Simulation summary

otherwise H-covered InN(0001), reaction CH3* + H* → CH4(g) (recombinative desorption) at two neighbouring top atoms (In-CH3 and In-H), H on three top atoms in four, 1.30 nm² cell; RPBE//r2SCAN+rVV10 (remark: r2SCAN+rVV10 missed its lab check on barriers); E_act: 1.71 eV
amorphous In-Ga-Zn oxide (In:Ga:Zn = 1:3:2), O atom (bonded to 2 Ga and 2 Zn; to 1 In, 2 Ga and 1 Zn without the defect; 3.08 Å from the defect) at interstitial H (charge -1; as H on metal; nearest metals In at 1.8 Å, In at 2.3 Å, Ga at 2.4 Å, Ga at 2.7 Å and Ga at 3.1 Å); r2SCAN (remark: such values missed their lab check; a learned potential made the glass; usually not the lowest form at this charge; includes a lasting rearrangement of the glass); electric quadrupole coupling constant C_Q of the O-17 nucleus: -3.44 MHz; asymmetry parameter of the nuclear quadrupole interaction: 0.57
antipolar orthorhombic (Pbca) ZrO₂ co-doped with 6.25 cat.% Zn and 6.25 cat.% Mo, cell and ions relaxed to zero stress, single Zr₂₈Zn₂Mo₂O₆₄ SQS cell; HSE06 on r2SCAN+rVV10 geometries (remark: not checked against measurements); theoretical Eg (counting any defect levels): 3.17 eV
baddeleyite (ZrO₂), Hf atom occupying a Zr lattice site paired with a La atom occupying a Zr lattice site, charge 0, spin 1/2, about C1 symmetry, nucleus: Zr with 7 O at 2.01 to 2.35 Å, 2.12 Å from the atom with the most spin; DD-PBE0 on HSE06 geometries (remark: a lower, rearranged state exists); ⁹¹Zr nuclear quadrupole coupling constant (NQCC): -43.8 MHz; spin-up minus spin-down electron count in the atom's Voronoi cell: -0.014 electrons